{"compound": "polar Pca2_1 HfO₂(001) slab between the (110) faces of two tungsten electrodes shorted together", "system": "8 cation planes thick, bcc W strained to fit the film, abrupt single-domain model, polarization counted from cubic fluorite, with 1/2 O removed for each outermost cation at its top interface, polarized toward the top interface", "method": "RPBE on r2SCAN+rVV10 geometries", "remark": "not checked against measurements; includes any change in the interface's reconstruction", "energy change from the stoichiometric interface (relative to O2 at 0 K, uncorrected) [eV per O removed]": 4.03}